First-principles data

Q: What does r²SCAN+rVV10 give for the (2 1 0) facet of CaO6RaTi2 in Pm-3m?
A: The surface energy is 1.34 J/m².

Q: What does r2SCAN give for the (0 0 1) facet of olivine-type Ca2S4Sn?
A: The surface energy is 0.62 J/m².

Task: estimate the r²SCAN+U result for Al3CuO6 in R3.
Answer: density 4.57 g/cm³ and energy above competing phases 57 meV/atom

Task: estimate the HSE06 result for Gd2SiO5 in P21/c.
Answer: computed least direct gap 6.60 eV
Measurements on it find a band gap of 5.95 eV (monoclinic, single crystal).

Task: estimate the r²SCAN+rVV10, against HSE06's band edges result for the point defect Sb(Se) in BaSe4Sn2Sr in P2.
Answer: Sb's acceptor level above the valence-band top 0.46 eV and defect's deepest level, from the nearer band edge 0.46 eV

Task: estimate the the study of a defect in HSE06 (on r²SCAN's structures) result for the point defect Al(Ti) in NaNdO12Pb2Ti4 in Pm (remark: 4f levels left out).
Answer: defect's donor level by HSE06, below the conduction-band bottom 2.66 eV, defect's acceptor level by HSE06, above the valence-band top 0.70 eV and defect's deepest level by HSE06, from the nearer band edge 0.70 eV

Task: estimate the r2SCAN result for Li2SnO3 in Fddd.
Answer: shear modulus 59 GPa and Young's modulus 149 GPa

Task: estimate the r2SCAN result for AlB2-type Al2Th (remark: another defect is cheaper).
Answer: energy of the cheapest swap of two unlike atoms 4.74 eV

Task: estimate the r²SCAN+rVV10 result for HgMgSSe in R3m.
Answer: density 5.44 g/cm³, energy above competing phases 99 meV/atom and cohesive energy 2.96 eV/atom

Q: What does r2SCAN give for the (1 0 0) facet of As2BeSn in Pna21?
A: The surface energy is 0.75 J/m².

Task: estimate the r²SCAN+U ΔSCF, scaled to measurement result for Ca4H5(NH)(NH2) in Cm (site: Ca3).
Answer: estimated energy of Ce³⁺'s lowest 4f-5d absorption 1.98 eV

Q: What does r2SCAN give for AlCl4In in P21/c?
A: The depth of the self-trapped hole's level is 2.90 eV and the hole self-trapping energy is 1.24 eV.